Task: estimate the anisotropic Eliashberg theory in PBEsol result for CeRuRh (space group Imma).
Answer: superconducting transition temperature from anisotropic Eliashberg theory 1.4 K

Task: estimate the r2SCAN+rVV10 result for B3 quicklime.
Answer: total magnetic moment per atom 0.0 μ_B/atom

Task: estimate the isotropic Eliashberg theory in r2SCAN result for BaAlSi (space group P-6m2).
Answer: r2SCAN superconducting transition temperature from isotropic Eliashberg theory 4.2 K

Task: estimate the r2SCAN meta-GGA result for Rb₂OTe (space group P321).
Answer: total magnetic moment per atom 0.0 μ_B/atom

Q: What does HSE06 hybrid DFT give for PbS (lead(II) sulfide) (space group Cmcm)?
A: The calculated smallest valence-to-conduction band separation at the same k-point is 1.76 eV.
As measured, PbS (rocksalt, Fm-3m) has a smallest direct gap of 0.41 eV (300 K).

Task: estimate the DFT-LDA result for antiperovskite Sc3InB (space group Pm-3m).
Answer: calculated energy band gap 0.0 eV

Q: What does r2SCAN, of the electrons alone, at long wavelengths give for LiBiCl₄ (space group P-1)?
A: The birefringence is 0.133 and the optical index n is 1.960.

Task: estimate the r2SCAN meta-GGA result for trigonal lithium hexafluorozirconate (temperature: 300).
Answer: r2SCAN-BTE phonon thermal conductivity at 300 K, maximised over all directions 4.12 W m-1 K-1, mean κ_lat at 300 K with no phonon–isotope scattering (r2SCAN phonon BTE) 3.61 W m-1 K-1, four-phonon contribution to the total scattering rate of heat-carrying phonons at 300 K (BTE, r2SCAN) 12 % and phonon mean-free-path at a normalised accumulated thermal conductivity of 0.5 at 300 K (Peierls–Boltzmann equation, r²SCAN) 6.6 nm

Q: What does r2SCAN meta-GGA give for AcPtH2 (space group R-3m)?
A: The total magnetic moment per atom is 0.0 μ_B/atom.

Task: estimate the r2SCAN meta-GGA result for Be₄Al₃B₄ (space group I4/mmm).
Answer: density 2.76 g/cc, energy above the convex hull of competing phases 100 meV per atom, cohesive energy 4.60 eV per atom and density of states at the Fermi level 0.14 per eV per atom

Q: What does PBEsol, for the best-conducting or the mean polarisation give for ScSn5 (space group Cmcm) (wavelength: 633, thickness: 10)?
A: The lowest plasmon resonance energy (max-conductivity or avg. polarization) is 13.91 eV.

Task: estimate the DFT (PBE) result for TiTaC (space group Cmmm).
Answer: formation energy from the elements -0.6 eV per atom